DFT results

Crystal & Space group & Case & Functional & Surface energy σ [J m-2] \\
\hline
RbPS3 & #71 & (110) face, 5.4 Å film & r2SCAN & 0.09 \\
BiAlSr2O6 & #87 & (100) face, 8.3 Å film & MACE-MPA-0 (machine-learned potential) & 0.75 \\
RbIO2F2 & Pca21 & (100) surface, 4.2 Å film & r2SCAN+rVV10 & 0.25 \\
Pb2UTeO8 & #14 & (001) face, 7.9 Å film & r2SCAN+rVV10 & 0.82 \\